Ba2AsTe5 (space group Cm) by r2SCAN+rVV10 => resistivity times mean free path along worst axis 249 ×10⁻¹⁶ Ω m²
VCo8 (space group I4/mmm) by r2SCAN => resistivity times mean free path along worst axis 10.5 ×10⁻¹⁶ Ω m², spin polarisation of current -22 %